Simulation summary

Calculations on the gas-phase dissociative electron attachment e⁻ + Ni(OH)(dmap) → Ni(dmap) + OH⁻ (dmap: 1-dimethylamino-2-propoxo) with ωB97M-V//ωB97X-D3(BJ) (remark: not checked against measurements) yield a thermodynamic energy threshold E_thr at 0 K of 2.43 eV.
With r2SCAN ΔSCF on HSE06 geometries, we obtain for a Si atom (bonded to 4 O at 1.62 to 1.63 Å; 4.4 Å from the defect's centre; 1.1 Å into the amorphous SiO2 from the Si/SiO2 interface at the channel's lower face) at interstitial H (charge -1; 0.6 Å into the amorphous SiO2 from the SiO2/HfO2 interface nearest the channel's lower face) in a stack of HfO2/SiO2 bilayer on (110) silicon (remark: atoms' shifts narrowly missed their lab check; one small model of the interface; the frozen core made Si's shifts 12% too large in test molecules; includes this model's interface dipole) a Si 2p binding energy minus its mean over interior atoms of the silicon without the defect of 3.25 eV.